Calculated properties

According to PBEsol ΔSCF on r²SCAN+rVV10 geometries, a surface Al atom (bonded to 6 Al, and to Pt of the adsorbate; 0.7 Å above the adsorbate-free surface's top heavy atom) beside the adsorbed product of the step Pt(MeCp)Me3 → Pt(MeCp)Me2* + Me* on bare Al(111) (coverage 0.91 per nm²) (remark: its lab check passed, but had no case like this; the product may have lower forms) has a core-level Al 2p3/2 binding energy (from the Fermi level, calibrated to one measured line) of 72.76 eV and a core-level Al 2p3/2 binding-energy shift (relative to the substrate's own line) of 0.11 eV.